Calculated properties

Within rev-vdW-DF2, the band of the rock of CH3 bonded to N (the 2nd highest in wavenumber of 4 such; one mode per cell) at the reacting site after the step Hf-O-H* + SiH(NMe2)3 → Hf-O-SiH(NMe2)2* + HNMe2 (earlier: HfCl4 binds at O-H and loses Cl as HCl, then H2O replaces the grafted group's Cl with OH, releasing HCl (three times)) on α-cristobalite SiO2(101) with 4.9 single silanols per nm² (1.6 nm² cell) (remark: not checked against measurements; the product may have lower forms) is found to have an IIR per cell (E ⊥ surface) of 4.6 km/mol.